slab of Ge(111) whose top-layer atoms are each capped with one H, etch step (*Ge)SiHF2 → *GeF + SiHF(g) (SiHF leaving), 1.25 nm² surface cell
functional: HSE06-D3(BJ)//r2SCAN+rVV10
remark: its k-points omit Γ, so the gap may be too wide; the saddle covers only part of the step; the saddle may be that of another motion
computed electronic gap of the thin slab model at the TS geometry, counting surface states: 1.67 eV

fluorinated rutile TiO₂(110) after reconstruction, featuring terminal and bridging F, where each of 3.5 O per nm² is replaced by 2 F, 1.15 nm² surface cell
functional: r2SCAN+rVV10
remark: a rebuilt layer, which a real surface needn't reach; from a provisional projection; sensitive to the slab's thickness
mean ICOHP of the intact back bonds to F, O before the modification (lifted surface Ti bonded to 2 F of the added atoms): -3.52 eV
mean ICOHP of the intact back bonds to F, O after the modification (lifted surface Ti bonded to 2 F of the added atoms): -4.45 eV

amorphous indium gallium zinc oxide with an atomic ratio of In:Ga:Zn = 5:1:6, Zn atom (neighbours O at 1.91, 1.95 and 2.00 Å; H at 1.71 Å; nearest metal Ga at 2.82 Å; 1.71 Å from the defect) at an O vacancy holding one H (charge -1; as H on metal; the missing O was bonded to 2 In and 2 Zn; nearest metals Zn at 1.8 Å, In at 1.9 Å, In at 1.9 Å, Zn at 2.5 Å and Zn at 3.1 Å)
functional: r²SCAN
remark: not checked against measurements; a learned potential made the glass; the structure isn't a minimum in HSE06; metals trap two of the electrons, and in HSE06 such forms are almost never as stable as charge +1; without the cell's charged background, about 0.2 eV higher per unit of positive charge; with the core hole its sign may differ
initial-state chemical shift of the Zn 1s binding energy from its mean in the defect-free film: 0.80 eV
Zn 1s binding energy shift in the initial-state approximation, relative to the same atom without the defect: 0.73 eV

Au4 cluster adsorbed on monolayer MoSe₂, lowest-energy 3D or upright configuration
functional: r2SCAN+rVV10
minimum Au–Au distance within the cluster: 2.52 Å
closest contact with a surface Se atom: 2.38 Å
cluster charge by Bader (QTAIM) partitioning: -0.24 e
Hirshfeld-partitioned net spin moment on the supported cluster: 0.0 μB
adhesion energy relative to the free cluster frozen in its supported geometry (positive = bound): 2.61 eV

monoclinic ZrO₂, O-site As (As(O)), O site surrounded by 4 Zr atoms averaging 2.21 Å away, m_tot(q = +5) = 0 μB, m_tot(q = +4) = 1 μB, q = +5 not in its ground-state configuration
functional: r²SCAN
remark: it has rearranged away from the named sites; one charge is never the lowest (negative U); an unsure charge correction; the carrier changes its orbital on the way; the host also self-traps holes; such barriers missed their lab check, and real ones can be far lower
hole capture barrier E_b (classical, CCD, initial charge state q = +4): 0.07 eV
Marcus barrier height for hole trapping at the defect with charge +4: 0.11 eV

amorphous indium gallium zinc oxide with an atomic ratio of In:Ga:Zn = 5:1:3, O atom (bonded to 2 In and 1 Zn; 3.02 Å from the defect) at interstitial H (charge +1; as a hydroxyl; nearest metals Zn at 2.3 Å, Zn at 2.4 Å, Zn at 2.6 Å, In at 2.8 Å and Zn at 3.0 Å)
functional: r²SCAN
remark: such values missed their lab check; a learned potential made the glass
C_Q (e²qQ/h) of ¹⁷O: 4.42 MHz
η_Q: 0.14

solid Lu(phen)(acac)3, P21/c molecular solid, 4 f.u. in each primitive cell, hypothetical packing borrowed from the analogous erbium compound
functional: rev-vdW-DF2
remark: this method missed its lab check on differences between like compounds; this functional's sublimation energies depend on the pseudopotentials
energy of sublimation in the static-lattice approximation: 191.7 kJ mol⁻¹
heat of sublimation at 298 K (approximated as static energy − 2RT): 186.8 kJ mol⁻¹
energy required to separate the crystal into isolated molecules frozen at their crystal geometry: 205.4 kJ mol⁻¹
conformational energy change from the in-crystal to the relaxed gas-phase geometry: -13.7 kJ mol⁻¹

amorphous indium gallium zinc oxide with an atomic ratio of In:Ga:Zn = 1:3:2, Ga atom (bonded to 4 O; to 5 O without the defect; 1.99 Å from the defect) at an O vacancy (charge +2; the missing O was bonded to 1 In, 1 Ga and 2 Zn; nearest metals Ga at 2.0 Å, Zn at 2.1 Å, Zn at 2.5 Å, In at 2.7 Å and Ga at 3.5 Å)
functional: LAK on r2SCAN geometries
remark: such values missed their lab check; a learned potential made the glass; includes a lasting rearrangement of the glass
⁷¹Ga quadrupole coupling constant (C_Q): -17.3 MHz